{"compound": "Ga-Zn-O in the amorphous phase (Ga:Zn at. ratio 1:2)", "system": "Ga atom (with a share of the trapped electrons; neighbours O at 1.83, 1.90 and 1.91 Å; nearest metal Ga at 2.46 Å; 1.74 Å from the defect) at an O vacancy holding one H (charge -1; as H on metal; the missing O was bonded to 2 Ga and 1 Zn; nearest metals Ga at 1.6 Å, Ga at 1.7 Å, Zn at 2.1 Å, Zn at 2.6 Å and Zn at 3.5 Å)", "method": "LAK on r2SCAN geometries", "remark": "such values missed their lab check; a learned potential made the glass; metals trap two of the electrons, and in HSE06 such forms are almost never as stable as charge +1", "quadrupole coupling C_Q of ⁷¹Ga [MHz]": -20.8, "field-gradient asymmetry η": 0.31}
{"compound": "amorphous form of InGaZnO4", "system": "Ga atom (bonded to 4 O; 3.05 Å from the defect) at interstitial H (charge -1; as H on metal; nearest metals Ga at 1.8 Å, In at 2.0 Å, Ga at 2.9 Å, In at 2.9 Å and In at 3.0 Å)", "method": "LAK on r2SCAN geometries", "remark": "such values missed their lab check; a learned potential made the glass; usually not the lowest form at this charge", "quadrupole coupling C_Q of ⁷¹Ga [MHz]": 22.4}
{"compound": "amorphous In-Ga-Zn-O (In:Ga:Zn = 10:1:1)", "system": "Ga atom (bonded to 4 O; 3.01 Å from the defect) at interstitial H (charge +1; as a hydroxyl; nearest metals In at 2.6 Å, In at 2.7 Å, In at 2.8 Å, Ga at 3.0 Å and In at 3.2 Å)", "method": "DFT-r2SCAN", "remark": "such values missed their lab check; a learned potential made the glass", "quadrupole coupling C_Q of ⁷¹Ga [MHz]": 15.9, "field-gradient asymmetry η": 0.81}
{"compound": "In-Ga-O in the amorphous phase (In:Ga at. ratio 1:1)", "system": "Ga atom (bonded to 4 O; 3.95 Å from the defect) at an O vacancy holding two H (charge 0; as two H on metals; the missing O was bonded to 1 In and 2 Ga; nearest metals Ga at 1.9 Å, Ga at 2.0 Å, In at 2.2 Å, In at 3.5 Å and Ga at 3.7 Å)", "method": "LAK on r2SCAN geometries", "remark": "such values missed their lab check; a learned potential made the glass", "quadrupole coupling C_Q of ⁷¹Ga [MHz]": 8.5}
{"compound": "Ga-Zn-O in the amorphous phase (Ga:Zn at. ratio 1:1)", "system": "Ga atom (bonded to 4 O; 3.53 Å from the defect) at interstitial H (charge -1; as a hydroxyl; nearest metals Zn at 2.3 Å, Ga at 2.3 Å, Ga at 2.5 Å, Ga at 3.2 Å and Zn at 3.3 Å)", "method": "LAK on r2SCAN geometries", "remark": "such values missed their lab check; a learned potential made the glass; it may ionize in a larger cell; metals trap two of the electrons, and in HSE06 such forms are almost never as stable as charge +1; includes a lasting rearrangement of the glass", "quadrupole coupling C_Q of ⁷¹Ga [MHz]": -14.0}
{"compound": "In-Ga-O in the amorphous phase (In:Ga at. ratio 1:2)", "system": "Ga atom (bonded to 5 O; 3.72 Å from the defect) at an O vacancy holding one H (charge -1; as H on metal; the missing O was bonded to 2 In and 1 Ga; nearest metals Ga at 1.5 Å, In at 2.0 Å, In at 2.4 Å, Ga at 3.0 Å and Ga at 3.4 Å)", "method": "LAK on r2SCAN geometries", "remark": "such values missed their lab check; a learned potential made the glass; metals trap two of the electrons, and in HSE06 such forms are almost never as stable as charge +1", "quadrupole coupling C_Q of ⁷¹Ga [MHz]": 21.4}
{"compound": "In-Ga-O in the amorphous phase (In:Ga at. ratio 1:5)", "system": "Ga atom (bonded to 5 O; 2.47 Å from the defect) at interstitial H (charge -1; as H on metal; nearest metals Ga at 1.7 Å, In at 2.3 Å, Ga at 2.5 Å, In at 2.8 Å and In at 3.1 Å)", "method": "LAK on r2SCAN geometries", "remark": "such values missed their lab check; a learned potential made the glass; usually not the lowest form at this charge", "quadrupole coupling C_Q of ⁷¹Ga [MHz]": -13.7}
{"compound": "amorphous In-Ga-Zn oxide (In:Ga:Zn = 1:1:4)", "system": "Ga atom (with a share of the trapped electrons; neighbours O at 1.89, 1.97 and 2.01 Å; nearest metal Zn at 2.45 Å; 1.55 Å from the defect) at an O vacancy (charge 0; the missing O was bonded to 1 Ga and 3 Zn; nearest metals Zn at 1.5 Å, Ga at 1.6 Å, Zn at 2.2 Å, Zn at 2.6 Å and Zn at 2.8 Å)", "method": "LAK on r2SCAN geometries", "remark": "such values missed their lab check; a learned potential made the glass; includes a lasting rearrangement of the glass", "quadrupole coupling C_Q of ⁷¹Ga [MHz]": -34.8, "field-gradient asymmetry η": 0.48}